formula  symmetry  system  functional  remark  result
HfZrN$_2$  P-6m2  -2.25% uniaxial strain along [1-100]  PET-OMAD-S (machine-learned potential)  -  energy relative to the unstrained cell 7.265 meV/atom; uniaxial stress, positive in tension -8.922 GPa
MnP-type FeAs  Pnma  at 10 GPa  DFT-LDA  -  net moment 0.0 μB/atom
W$_2$TeO$_9$  Cmmm  -1.2% uniaxial strain along [001]  DFT (PBEsol)  -  lattice constant a 7.400 Å; lattice constant b 12.70 Å; lattice constant c 3.759 Å; density 6.013 g/cm³; mean distance to the nearest neighbour 1.893 Å; shortest distance from O to its first shell of neighbours 1.879 Å
Ca$_2$Y$_2$CSb$_2$  P-6m2  -  r2SCAN meta-GGA  doubtful: it includes the strain energy of another functional's geometry  energy of formation -0.6 eV/atom
SiGeP2O  P21  +0.5% biaxial strain in the (010) plane  DFT (PBEsol)  -  volume 19 Å³/atom
KLaZr$_2$O$_6$  P4/mmm  -  SevenNet-0+D3(BJ) (machine-learned potential)  -  shear modulus (Hill average) 78.70 GPa; Young's modulus (Hill average) 203.5 GPa; elastic constant C11 292.6 GPa; elastic constant C12 76.45 GPa; elastic constant C13 102.7 GPa; elastic constant C33 331.6 GPa
magnesium selenide  P6$_3$mc  on the lattice of MgS  DFT (PBE)  -  mean distance to the nearest neighbour 2.464 Å; mean distance from the Se site to its 4 nearest neighbours 2.465 Å
Cu$_2$HgTiTe$_4$  I-42m  -  r2SCAN meta-GGA  -  volume 29 Å³/atom